{"compound": "tungsten (W)", "space_group": "Im3̄m, #229", "system": "Cᵢ diffusion, C in 4-fold W coordination at the rate-determining saddle point for three-dimensional diffusion", "method": "DFT (r2SCAN)", "d_min(C-W) [angstrom]": 1.99, "distance from C to the nearest ideal W lattice site [angstrom]": 1.77, "C jump distance [angstrom]": 1.59}